* cubic ordered InSb₀.₁₂₅As₀.₈₇₅ [#216]: DFT (r2SCAN) phonon MFP at 50% of cumulative κL at 300 K from the Boltzmann transport equation with r2SCAN 352.8 nm, four-phonon contribution to the total scattering rate of heat-carrying phonons at 300 K (BTE, r2SCAN) 17.0 %